Computed values

* α-Al2O3 [R-3c], Bi on Al's site, neutral, averaged over directions: HSE06 (partly with r2SCAN force constants) + T-matrix and Boltzmann transport (remark: the same calculation in r2SCAN missed its lab check; may not be converged in the phonon mesh) threshold defect concentration (10% decrease in lattice thermal conductivity κ_lat, 300 K) 1.2e+19 cm^-3, threshold defect concentration (50% decrease in lattice thermal conductivity κ_lat, 300 K) 1.9e+20 cm^-3
* amorphous InGaZnO4 generated with a cooling rate of 3 K/ps, Zn atom (bonded to 4 O; to 5 O without the defect; 2.50 Å from the defect) at an O vacancy holding one H (charge +1; as H on metal; the missing O was bonded to 1 In, 1 Ga and 2 Zn; nearest metals Ga at 1.9 Å, Zn at 2.1 Å, Zn at 2.5 Å, In at 2.6 Å and Ga at 3.5 Å): LAK on r2SCAN geometries (remark: such values missed their lab check; a learned potential made the glass) C_Q (e²qQ/h) of ⁶⁷Zn -29.3 MHz
* a single Cu adatom at a close-packed step, with W in every second site of its edge, of Cu(100): PBEsol (remark: the added element's arrangement is assumed) first-neighbour Cu distance at the step foot 2.41 Å, q_Bader at the step foot -0.06 e, absolute value of the Hirshfeld magnetic moment at the step's foot 0.06 μB
* O-site F dopant in amorphous InGaZnO (In/Ga/Zn = 1/4/1), O site, pre-defect bonds to Ga of 1.80/1.81/2.03 Å, EF = EC, vs. ½F2 and ½O2: HISS (remark: a learned potential made the glass; not checked against measurements; one site in one model; the ion has left its site, so it's more like an interstitial near a neutral vacancy) formation energy in charge state -1 0.30 eV